monoclinic La2CuP2O [C2/m, #12] by WC -> density of electronic states g(E) within roughly 0.4 eV on either side of the Fermi level 0.145 states/eV per atom
rhombohedral Mn4GaGe3 [R3, #146], +3.6% (10-10) biaxial strain by GGA-PBEsol -> unit-cell parameter c 8.512 Å, volumetric mass density 7.883 g/cm3, avg. NN distance rNN 2.408 Å, shortest Ge–neighbor distance in the first coordination shell 2.357 Å, largest Ge–ligand distance in the first coordination shell 3.042 Å, strain perpendicular to the (10-10) plane -2.607 %
kyanite (Al2SiO5), -2.4% strain along [100], no Poisson relaxation by PET-OMAD-S (machine-learned potential) -> E_strain 6.307 meV atom⁻¹, σ_uniaxial (tensile > 0) -9.302 GPa
tetragonal K3Na2AuO2Te [P-4m2, #115] by HSE06 -> volumetric mass density 3.552 g/cm3, avg. NN distance rNN 2.482 Å, lattice parameter a 5.135 Å, unit-cell parameter c 9.217 Å, average of the 2 shortest interatomic distances from the Na site 2.594 Å